Calculated properties

Calculations on gaseous GeCp(OH) (name: (cyclopentadienyl)(hydroxo)germanium) with B2GP-PLYP-D3(BJ)//ωB97X-D3(BJ) (remark: not checked against measurements) yield a vertical ionisation energy (VIE) of 8.81 eV, an adiabatic IE with rearrangement upon ionization of 8.24 eV, an adiabatic electron affinity (anion optimises to a rearranged structure) of 0.29 eV and an anion vertical detachment energy (after anion rearrangement) of 0.84 eV.
With optB88-vdW//rev-vdW-DF2, we obtain for the CH2CH adsorbate on Ru(10-15) (remark: the same calculation in rev-vdW-DF2 missed its lab check) a formation energy relative to CH4(g) and H2(g) of 1.34 eV.
Calculations on pentakis(dimethylamido)tantalum adsorbed on methylated amorphous SiO2 (a model of SiOCH), with 2.8 Si-CH3 and 1.4 OH per nm² (1.45 nm² cell, gas at 10 Pa) with transition-state theory on r²SCAN+rVV10 (remark: not checked against measurements; one patch of a glass that a learned potential made; the slab may have a lower form) yield a log10 of the equilibrium site occupancy (fraction of sites) by the intact molecule at 250 °C, neglecting reactions of -7.4.
Calculations on Br_O at the (11-20) prismatic stacking fault in zinc(II) oxide (ZnO) (P63mc, hexagonal) (displacement vector 1/2[1-101], charge state +1) with r2SCAN yield a Bader charge of Br at the site nearest the fault plane of -0.58 e, a nearest-neighbour distance of Br at the site closest to the fault plane of 2.455 Å, a net atomic charge of Br from Bader analysis, far from the fault of -0.56 e and a Br nearest-neighbour distance far from the fault plane of 2.467 Å.
Calculations on the isolated neutral Ca–Pd diatomic system (lowest-energy electronic solution found, interaction potential in units of the bare nucleus–nucleus Coulomb energy) with scalar-relativistic r²SCAN (remark: not checked against measurements) yield a Coulomb screening factor for atoms 0.25 Å apart of 0.181, a Coulomb screening factor for atoms 0.3 Å apart of 0.145, a Coulomb screening factor for atoms 0.35 Å apart of 0.114, a Coulomb screening factor for atoms 0.4 Å apart of 0.0908, a Coulomb screening factor for atoms 0.45 Å apart of 0.0737 and a Coulomb screening factor for atoms 0.5 Å apart of 0.0606.
Calculations on an O atom (neighbours In at 2.02 Å (which has 4 O), In at 2.04 Å (5 O), In at 2.27 Å (6 O)) in amorphous InZnO_x (In/Zn = 1/1) (melt-quench model no. 2, without defects) with r2SCAN (remark: not checked against measurements; a learned potential made the glass) yield an O 1s binding energy shift in the initial-state approximation, relative to the O mean in the pristine film of 0.08 eV.
Calculations on the reaction GaH(NH2)(g) → GaH(g) + NH2(g) with r²SCAN-D4//ωB97X-D3(BJ) (remark: not checked against measurements) yield a BDE(0 K) of 2.27 eV.
With r²SCAN+rVV10, we obtain for atomic argon (one atom) on freestanding 1L 1H-MoS2 with one vacancy in the top S sublayer (in its physisorption well on the upper side) a computed HOMO–LUMO gap at the Γ point in a periodic sheet of 80 atoms of 1.25 eV.
Calculations on 2H-MoSe2 (P63/mmc) with Br on 1.56% of the Se sites (5.0×10²⁰ cm⁻³) (bulk layered crystal, periodic array of neutral dopants, at the undoped r2SCAN+rVV10 lattice, site symmetry 3m) with r²SCAN+rVV10 (remark: not checked against measurements; the moment in the relaxation may come from a coarse k-mesh) yield a magnetic moment per impurity atom of 0.26 μB.
Calculations on the reaction Ta(CH3)* + H* → Ta* + CH4* on N-terminated ε-TaN(10-11) with harmonic transition-state theory on optB88-vdW//rev-vdW-DF2 (remark: the same calculation in rev-vdW-DF2 missed its lab check on barriers; the saddle is only one stage's, and another may be higher; DFT didn't follow the whole path) yield a log10(kf/s⁻¹) at 200 °C, per site at unit coverages of -4.2, a log10(kf/s⁻¹) at 300 °C, per site at unit coverages of -1.1, a log10(kf/s⁻¹) at 400 °C, per site at unit coverages of 1.2 and a log10(k_rev/s⁻¹) at 300 °C, per site at unit coverages of 11.2.
With LAK on r²SCAN geometries, we obtain for an O atom (bonded to 4 In; 2.67 Å from the defect) at an O vacancy (charge 0; the missing O was bonded to 4 In; nearest metals In at 1.6 Å, In at 2.1 Å, In at 2.1 Å and In at 2.7 Å) in amorphous In2O3 (a-In2O3) (remark: such values missed their lab check; a learned potential made the glass; it may ionize in a larger cell) an oxygen-17 quadrupolar coupling C_Q of 2.57 MHz.
Calculations on an O atom (bonded to 3 In and 1 Ga; to 2 In and 1 Ga without the defect; 2.76 Å from the defect) at interstitial H (charge -1; as H on metal; nearest metals In at 1.9 Å, In at 2.0 Å, Ga at 3.2 Å, Ga at 3.3 Å and In at 3.3 Å) in In-Ga-Zn oxide (amorphous, 2:1:1 metal atomic ratio) with LAK on r²SCAN geometries (remark: such values missed their lab check; a learned potential made the glass; usually not the lowest form at this charge) yield an oxygen-17 quadrupolar coupling C_Q of 2.98 MHz.
Calculations on the polar dissociation of an isolated BBr2I molecule to BBr2⁺ and I⁻ by electron impact with r²SCAN-D4//ωB97X-D3(BJ) (remark: not checked against measurements) yield a minimum energy thermochemically required for the reaction at 0 K of 7.50 eV.
Calculations on an In atom (neighbours O at 2.08, 2.11, 2.17, 2.17, 2.29 and 2.59 Å; nearest metal In at 3.18 Å; 5.01 Å from the defect) at an O vacancy (charge +1; the missing O was bonded to 4 In; nearest metals In at 2.2 Å, In at 2.3 Å, In at 2.5 Å, In at 2.5 Å and Ga at 3.5 Å) in amorphous InGaZnO4 with a low mass density of 5.53 g cm⁻³ with r2SCAN (remark: not checked against measurements; a learned potential made the glass; this method's Ga and In couplings were 30 to 70% too small in two measured radicals; the isotropic part lacks core polarization; this form is never the stable one in HSE06) yield a Fermi contact term for ¹¹⁵In of 102 MHz, a ¹¹⁵In A-tensor principal value (smallest by absolute value) of 99.0 MHz, a principal hyperfine parameter Aii of ¹¹⁵In (second largest in magnitude) of 100 MHz and a principal hyperfine parameter Aii of ¹¹⁵In (largest in magnitude) of 108 MHz.
Calculations on the gas-phase reaction AsH2(OtBu) → AsH2(OH) + Me2C=CH2 with transition-state theory on r²SCAN-D4//PBE0-D3(BJ) (remark: not checked against measurements) yield a log10 of the first-order rate coefficient at the high-pressure limit, in s⁻¹, at 200 °C of -8.5, a log10 of the first-order rate coefficient at the high-pressure limit, in s⁻¹, at 300 °C of -4.5 and a log10 of the first-order rate coefficient at the high-pressure limit, in s⁻¹, at 400 °C of -1.7.
With r²SCAN+rVV10, we obtain for the reaction C2H2(g) → C2H2* (addition to dangling bonds; one C atom bonds to each site) at the two atoms of one dimer (bare Ge and bare Ge) on bare Si(001)-2×1 surface (2.36 nm² supercell) (remark: this method missed its lab check on barriers) an energy barrier measured from the adsorbed state of 0.21 eV, a TS energy vs. separated reactants of -0.40 eV and an Ea,rev of 1.61 eV.
Calculations on lanthanum replacing zirconium paired with a vacancy of oxygen at the 180-degree domain wall on (100) in polar orthorhombic (Pca21) ZrO2 (with tetragonal displacements continuing across the wall and no slip of the polar layers, defect associate of charge +1 occupying (0, 0, 0) and (0.25, -0.25, 0.25) in reduced coordinates of the nonpolar parent, 3-fold coordinated oxygen site, 51 Å² of wall per associate) with HSE06 on r²SCAN+rVV10 geometries (remark: not checked against measurements; the defect changes its form as the wall passes; the defect's form is only metastable; uncorrected for its images' field, which can attract the wall) yield a magnitude of the energy change of the defect from one domain to the other of 0.355 eV.
With LAK ΔSCF on r²SCAN geometries, we obtain for a Zn atom (neighbours O at 1.91, 1.93, 1.97 and 2.33 Å; nearest metal Zn at 2.84 Å; 2.9 Å from the defect) at interstitial H (charge +1; as a hydroxyl; nearest metals Zn at 2.6 Å, In at 2.7 Å, In at 2.7 Å, In at 2.9 Å and Zn at 2.9 Å) in In-Ga-Zn oxide (amorphous, 5:1:6 metal atomic ratio) (remark: not checked against measurements; a learned potential made the glass; without the cell's charged background, about 0.2 eV higher per unit of positive charge) a Zn 2p chemical shift in binding energy, referenced to the average of all Zn sites in the defect-free film of 0.15 eV.
With one-shot HSE06 on r²SCAN+rVV10 orbitals and geometries, we obtain for a freestanding (001)-oriented ZrO2 thin film 6 cation layers thick, cut from the ferroelectric orthorhombic Pca2_1 phase (polar axis c, 1×2 cell, with 2 × (OH⁻ added on the positive face and H⁺ added on the negative face), doped with 1 Al for Zr and 1 interstitial H per 53 Å² cell, dopants in the outermost cation layer at the polarization's positive face) (remark: not checked against measurements; sensitive to the arrangement of H; the k-mesh can miss a band edge) an ionisation energy of the positively polarised face of 7.32 eV, an ionization potential (IP) of the negative polar face of 6.68 eV, an E_vac − E_CBM at the positive polar face of 1.94 eV, an electron affinity (EA) on the face with negative polarisation charge of 1.29 eV and a computed bandgap (counting any surface states) of 5.38 eV.
Calculations on the gas-phase dissociation ZrCpBr2⁻ → ZrBr2 + Cp⁻ with ωB97M-V//ωB97X-D3(BJ) (remark: not checked against measurements; a ground state's spin is unsure) yield a reaction energy for dissociation at 0 K of 4.15 eV.
With DLPNO-CCSD(T)/CBS//B3LYP-D4 plus ωB97M-V/SMD solvation with no outer waters, we obtain for the formation of [AuBr(H2O)3]²⁺ from [Au(H2O)4]³⁺ and Br⁻ in aqueous solution with release of H2O (remark: the same calculation in ωB97M-V/SMD missed its lab check; the method's mean absolute error on like measurements is 9.5 log units) a log10 K_assoc at T = 25 °C of 31.5.
Calculations on anatase-phase TiO2 in which 4 Al and 4 Sb replace Ti atoms in a cell of 8 formula units (lowest-energy configuration found, relaxed to zero stress, space group P2/c) with HSE06 on r²SCAN+rVV10 geometries (remark: not checked against measurements) yield a computed bandgap of 4.57 eV.
Calculations on a Ga atom (bonded to 4 O; 3.02 Å from the defect) at an O vacancy (charge +2; the missing O was bonded to 1 In, 2 Ga and 1 Zn; nearest metals Ga at 1.9 Å, Ga at 2.2 Å, Zn at 2.3 Å, In at 2.7 Å and Ga at 3.0 Å) in In-Ga-Zn oxide (amorphous, 2:3:1 metal atomic ratio) with r2SCAN (remark: such values missed their lab check; a learned potential made the glass; the sign means little, as η is near 1) yield a ⁷¹Ga NMR quadrupolar coupling parameter C_Q of 15.1 MHz and a quadrupolar asymmetry of 0.94.
Calculations on Fe in an interstitial position (Fe_i) in β-silicon nitride (total magnetic moment 2 μB for q = -2 and 1 μB for q = -3) with HSE06 (remark: the same atoms are lower as another defect; may be a broken-symmetry spin state; such values missed their lab check) yield an emission FWHM at 0 K for hole capture in charge state -3 of 0.51 eV.